| formula | space group | system | functional | remark | result |
|---|---|---|---|---|---|
| Au1 Ga2 Rh1 Sr1 | P4/nmm | (110) facet, thickness t = 4.4 Å | rev-vdW-DF2 | - | workfunction 4.0 eV |
| Ca5 O6 Zn1 | C2/m | - | vdW-DF3-opt2 | - | orientationally averaged effective hole mass (harmonic average) 1.129 m_0 |
| 2H-copper aluminum dioxide | - | substitutional phosphorus on the aluminum site, substitution level 1/8 | DD-RSH-CAM | - | computed widest gap in the density of states around EF 2.928 eV; computed E_LUMO − E_HOMO 2.928 eV |
| Cr1 Hg5 O6 | C2/c | substitutional silver on the mercury site (site 1 of 3), substitution level 1/10 | DFT (PBEsol) | doubtful | computed widest gap in the density of states around EF 0.206 eV |
| N2 S1 Sc4 Sn1 | P-6m2 | neutral nitrogen vacancy, pure-element reservoirs, 32-atom supercell | DFT (PBEsol) | - | formation energy 4.8 eV |
| Pd1 Pt1 Se4 | C2/m | - | TPSS | - | DOS within ~0.4 eV of EF 0.243 states/eV per atom |
| CdSiSb2 | I-42d | - | DFT (r2SCAN) | - | computed VBM–CBM gap 0.5 eV |
| Ag2 Au2 Ti5 Zr3 | Imm2 | - | PET-OMat-S (machine-learned potential) | - | polycrystalline transverse sound velocity 2.251 km/s; Debye temperature from elastic constants 282.1 K |